Calculated properties

BaCoN (Pnma) was studied in DFT (r2SCAN), where its mass per unit volume equals 5.62 g/cm3, its ΔE vs. competing phases equals -71 meV/atom and its cohesion energy equals 4.40 eV per atom.
Cu1 In1 Se2 (Pmc2_1) was studied in r2SCAN+rVV10, where its mass per unit volume equals 5.77 g/cm3, its ΔE vs. competing phases equals 8 meV/atom, its cohesion energy equals 3.57 eV per atom and its density of states at the Fermi energy equals 0.00 per eV per atom. Experiment gives Cu1 In1 Se2 (I-42d) a cohesive energy of 3.239 eV per atom (heat of atomization). Experiment gives Cu1 In1 Se2 (tetragonal, I-42d) a density of 5.78 g/cm³.
Within hybrid DFT (HSE06), Br5 Cs2 In1 (P4/mmm) is found to have a calculated Eg (direct) of 2.87 eV and a calculated electronic band gap Eg with SOC included of 2.81 eV.
Within DFT (r2SCAN), H4 Hg1 Rb2(001) (Cmcm) (remark: perhaps lowered by a distortion) is found to have a surface formation energy of 0.20 J m⁻².
Co1 Ti1 Zn2 (F-43m) was studied in DFT (r2SCAN), where its calculated energy gap equals 0.00 eV.
Within DFT (r2SCAN), the (151) surface of Pt3CuAl (Cmcm) is found to have an E_vac − EF of 5.21 eV.
Within hybrid DFT (HSE06), Ba2 O6 Te1 Zn1 (Fm-3m) (elements: metals) is found to have a lowest E_f (antisite pair) of 4.40 eV.
Within DFT (r2SCAN), CsSc6Se8 (P2/m) is found to have an incompressibility of 39 GPa.
Within r2SCAN+U, Ba1 Cu2 O4 (P4/mnc) is found to have an average volume per atom of 15.7 Å³/atom.
Neutral V_O in Cd2 O6 Sc1 Ta1 (P2_1/c) was studied in DFT (r2SCAN), where its vacancy-induced change in total magnetic moment equals 0.00 Bohr magnetons.
Within r2SCAN, against HSE06's band edges, Ni on Cu's site in Li4Ca2Cu6As4S13 (I-42m) is found to have a donor energy level below the bottom of the conduction band of 1.73 eV, an acceptor level above the VBM of 1.70 eV, a trap depth of the deepest defect level, relative to the nearest band edge of 0.63 eV, an acceptor PL peak energy of 1.27 eV and a classical barrier for nonradiative carrier capture of 0.94 eV.
The (201) surface of Be15Al2Si15P32 (P-4) was studied in DFT (r2SCAN) (remark: may be polar), where its surface formation energy equals 1.36 J m⁻².
Ag4 Al4 Ge1 Te16 Zn7 (P-4) was studied in hybrid DFT (HSE06), where its average volume per atom equals 30.5 Å³/atom.
The (311) surface of YNiTl (Pmma) (no spin) was studied in DFT (r2SCAN), where its E_vac − EF equals 3.74 eV.
As4 B5 P1 (R3m) was studied in HSE06+D3, where its net magnetic moment μ equals 0.00 Bohr magnetons per atom.
Within DFT (PBEsol), ordered CuIn0.75Ga1.25 (P4/mbm) is found to have a mass per unit volume of 7.80 g/cm3, a ΔE vs. competing phases of 150 meV/atom and a density of states at the Fermi energy of 0.38 per eV per atom.